Calculated properties

When Ca1 Y3 in #187 is calculated with PBEsol, the formation energy is 0.05 eV per atom.
We ran OFR2 on Al1 Co2 Ni1 Pt2 in #99 and found that its theoretical band gap is 0.00 eV.
We ran PET-OMat-S (machine-learned potential) on In2 N4 Sc1 Y1 in #12 and found that its formation energy is -0.79 eV per atom.
When Mg2 S4 Si1 in #121 is calculated with r²SCAN+SOC, the volume is 23.4 Å³ per atom.
We ran WC on La2 P2 Pd1 Pt1 in #187 and found that its density of states within about 0.2 eV of the Fermi level is 0.352 states/eV per atom.
We ran optB88-vdW on Au1 Hf1 Zn1 Zr1 in #99 and found that its formation energy is -0.38 eV per atom.
When CuIn4AlS8 in P-42m is calculated with r²SCAN (remark: without LO-TO splitting), the highest zone-center phonon frequency is 442 cm⁻¹.
We ran PET-OMat-S (machine-learned potential) on As6 Ga4 In3 N1 in #8 and found that its bulk modulus is 59 GPa.
When Sr2RhAl in R3m is calculated with PBEsol (remark: without LO-TO splitting), the highest zone-center phonon frequency is 323 cm⁻¹.
We ran PBEsol on Hf2 N1 Nb1 in #65 and found that its volume is 16.0 Å³ per atom.
When ZrZn2Si in P4/mmm (on the lattice of TiZn2Si) is calculated with vdW-DF2, the theoretical band gap is 0.00 eV.
We ran HSE06 on Ga1 In2 Sb1 Te6 in #6 and found that its theoretical band gap is 0.00 eV.